According to PBE0-D3(BJ)//ωB97X-D3(BJ), ion-pair production in the gas phase (e + GaF3(C2H4) → C2H4⁺ + GaF3⁻ + e) (remark: not checked against measurements) has a 0 K thermochemical threshold energy of 9.05 eV.